Computed values

## ordered BeTe0.5Se0.5 (space group I-42d)
r2SCAN+rVV10 results
max. principal κ_L (300 K, BTE, r2SCAN): 44.75 W m⁻¹ K⁻¹

## KSrN4(001) (space group C2/m)
r2SCAN+rVV10 results
surface energy γ: 0.55 J m⁻²